Computed values

pristine W(110), surface W atom (bonded to 10 W, and to O of the adsorbate; level with the adsorbate-free surface's top heavy atom; one of 2 alike) beside reacted N2O (split into N2 (on W) and O (on W)), coverage 0.88 × 10¹⁴ cm⁻²
functional: RPBE ΔSCF on r2SCAN+rVV10 geometries
remark: its lab check passed, but had no case like this; other products may be lower
Fermi-referenced W 4f7/2 XPS binding energy calibrated to a single measured peak: 31.29 eV
W 4f7/2 binding energy shift relative to the substrate peak: -0.10 eV